DFT results

Task: estimate the r²SCAN+U result for Co2NiSiO4 in No. 8 (at 300 kelvin).
Answer: lattice thermal conductivity κ_L 8.2 W m-1 K-1, isotope-pure lattice thermal conductivity (LTC) 8.2 W m-1 K-1, κ_ph with boundary scattering for 100 nm grains 5.6 W m-1 K-1, thermal diffusivity α (lattice only) 3.0 mm²/s, constant-volume heat capacity 2.74 MJ/(m³ K) and heat-capacity-weighted anharmonic phonon linewidth as a percentage of frequency 1.9

Q: What does r2SCAN meta-GGA give for SnSrS3 in No. 62 (at 600 kelvin)?
A: The a-axis lattice thermal conductivity is 0.91 W m-1 K-1, the lattice thermal conductivity along the b axis is 1.8 W m-1 K-1 and the c-axis phonon thermal conductivity k_ph is 0.99 W m-1 K-1.